- a-Si3N4 with 4.3 NH2/nm² and 4.3 NH/nm², reaction C3H8Cl2NSi* + H* → C3H9Cl2NSi at a full inhibitor layer of trichloro(propyl)silane (bound by Si(nPr)Cl3 + H* → SiC3H7Cl2* + HCl; 2.6 per nm²), 1.16 nm² periodic slab model: transition-state theory on optB88-vdW//r2SCAN+rVV10 (remark: r2SCAN+rVV10 missed its lab check on layers' densities and losses; its edge-sharing tetrahedra may be unusually reactive; one patch of a glass that a learned potential made; other bonds change too; the loss may only thin the layer; the slab has a lower form) log₁₀ of the net reaction rate per surface site (s⁻¹) at 150 °C, side reactions ignored -18.3, log₁₀ of the net reaction rate per surface site (s⁻¹) at 250 °C, side reactions ignored -12.2, log₁₀ of the net reaction rate per surface site (s⁻¹) at 350 °C, side reactions ignored -8.0, log₁₀ of the net reaction rate per surface site (s⁻¹) at 450 °C, side reactions ignored -5.1
- clean Ru(0001), reaction HfCl4 → HfCl3* + Cl* at a full inhibitor layer of trichloro(propyl)silane (bound by Si(nPr)Cl3 → SiC3H7Cl* + 2 Cl*; 1.3 per nm²), less one molecule per cell,, cell footprint 1.57 nm², gas pressure set to 10 Pa: transition-state theory on rev-vdW-DF2//r2SCAN+rVV10 (remark: not checked against measurements; an unconfirmed saddle; the inhibitors move aside, over an unknown barrier; the product can fall back, so it assumes a further step that takes 1 s; with estimated vibrations) log₁₀ of the net reaction rate per surface site (s⁻¹) at 150 °C, side reactions ignored -0.2, log₁₀ of the net reaction rate per surface site (s⁻¹) at 250 °C, side reactions ignored -0.1, log₁₀ of the net reaction rate per surface site (s⁻¹) at 350 °C, side reactions ignored 0.0
- methyl-functionalized amorphous SiO2 (model of SiOCH) with 2.8 Si-CH3/nm² and 1.4 OH/nm², reaction O-H* + MoO2Cl2 → O-MoO2Cl* + HCl at a full inhibitor layer of trimethoxy(propyl)silane (bound by Si(nPr)(OMe)3 + H* → SiC5H13O2* + CH4O; 0.7 per nm²), cell footprint 1.45 nm², gas pressure set to 10 Pa: transition-state theory on r2SCAN+rVV10 (remark: not checked against measurements; one patch of a glass that a learned potential made; the slab may have a lower form; with estimated vibrations) log₁₀ of the net reaction rate per surface site (s⁻¹) at 250 °C, side reactions ignored -7.0, log₁₀ of the net reaction rate per surface site (s⁻¹) at 400 °C, side reactions ignored -5.5, log₁₀ of the net reaction rate per surface site (s⁻¹) at 550 °C, side reactions ignored -4.5
- bare TiN(100) slab, reaction [C4H10O3P]* + Mo(cht)(CO)3 → [C4H10O3P]Mo(cht)(CO)2* + CO (Mo(cht)(CO)3 = tricarbonyl(cycloheptatriene)molybdenum) at a full inhibitor layer of butylphosphonic acid (bound by BuPO3H2 → PC4H10O3* + ½ H2; 5.6 per nm²), cell footprint 1.78 nm², gas pressure set to 10 Pa: transition-state theory on rev-vdW-DF2//r2SCAN+rVV10 (remark: not checked against measurements; a structure isn't fully relaxed; from a constrained structure, not a true saddle; the final products' energy is unknown; with estimated vibrations) log₁₀ of the net reaction rate per surface site (s⁻¹) at 150 °C, side reactions ignored -114.7, log₁₀ of the net reaction rate per surface site (s⁻¹) at 250 °C, side reactions ignored -93.4, log₁₀ of the net reaction rate per surface site (s⁻¹) at 350 °C, side reactions ignored -78.9
- OH-terminated amorphous HfO2 (6.7 OH nm⁻²), reaction O-H* + HfCp(NMe2)3 → O-Hf(C5H5)(NMe2)2* + HNMe2 (HfCp(NMe2)3 = (cyclopentadienyl)tris(dimethylamido)hafnium) at a full inhibitor layer of iodoethane (bound by EtI → C2H5* + I*; 1.7 per nm²), cell footprint 1.19 nm², gas pressure set to 10 Pa: transition-state theory on optB88-vdW//r2SCAN+rVV10 (remark: not checked against measurements; a spectator ligand has slipped on or left its metal; from a constrained structure, not a true saddle; one patch of a glass that a learned potential made; with estimated vibrations) log₁₀ of the net reaction rate per surface site (s⁻¹) at 150 °C, side reactions ignored -2.0, log₁₀ of the net reaction rate per surface site (s⁻¹) at 250 °C, side reactions ignored -3.0, log₁₀ of the net reaction rate per surface site (s⁻¹) at 350 °C, side reactions ignored -3.6
- clean W(110), reaction Ru(tmm)(CO)3 → C7H5O3Ru* + H* (by C-H scission; Ru(tmm)(CO)3 = tricarbonyl(trimethylenemethane)ruthenium) at a full inhibitor layer of (dimethylamino)trimethylsilane (bound by SiMe3(NMe2) → SiC5H14N* + ½ H2; 2.0 per nm²), cell footprint 1.48 nm², gas pressure set to 10 Pa: transition-state theory on optB88-vdW//r2SCAN+rVV10 (remark: not checked against measurements; assumes that the H is carried off; with estimated vibrations) log₁₀ of the net reaction rate per surface site (s⁻¹) at 150 °C, side reactions ignored -9.0, log₁₀ of the net reaction rate per surface site (s⁻¹) at 250 °C, side reactions ignored -7.9, log₁₀ of the net reaction rate per surface site (s⁻¹) at 350 °C, side reactions ignored -7.1
- OH-terminated amorphous Al2O3 (7.2 OH nm⁻²), reaction O-H* + Mo(MeCp)(CO)2(NO) → O-Mo(CO)2(NO)* + MeCpH (Mo(MeCp)(CO)2(NO) = dicarbonyl(methylcyclopentadienyl)(nitrosyl)molybdenum) at a full inhibitor layer of aniline (bound by aniline + OH* → C6H6N* + H2O; 4.5 per nm²), cell footprint 1.11 nm², gas pressure set to 10 Pa: transition-state theory on HSE06-D3(BJ)//r2SCAN+rVV10 (remark: not checked against measurements; from a constrained structure, not a true saddle; one patch of a glass that a learned potential made; the final products' energy is unknown; the slab has a lower form; with estimated vibrations) log₁₀ of the net reaction rate per surface site (s⁻¹) at 150 °C, side reactions ignored -87.1, log₁₀ of the net reaction rate per surface site (s⁻¹) at 250 °C, side reactions ignored -70.9, log₁₀ of the net reaction rate per surface site (s⁻¹) at 350 °C, side reactions ignored -59.9